Calculated properties

At the an optimally tuned hybrid (PBE-based, with a spin-orbit correction) level, TiSnO4 [Cmm2, #35] shows a theoretical excess of the least direct gap over the band gap, by the optimally tuned hybrid of 0.00 eV.

At the an optimally tuned hybrid (PBE-based, with a spin-orbit correction) level, K2Pb2O3 [I2_13, #199] shows a theoretical excess of the least direct gap over the band gap, by the optimally tuned hybrid of 0.02 eV.